Ag on Pt's site in free-standing monolayer 1T-PtSe2 | hybrid DFT (HSE06) (remark: such sites, shapes and spins missed their lab check) | nearest-neighbour Ag–Se distance in charge state +1 2.55 Å | q<sub>Bader</sub>(Ag), charge state +1 0.34 e | total spin magnetization for charge state 0 1 Bohr magnetons | nearest-neighbour Ag–Se distance in charge state 0 2.53 Å | q<sub>Bader</sub>(Ag), charge state 0 0.38 e | nearest-neighbour Ag–Se distance in charge state -1 2.51 Å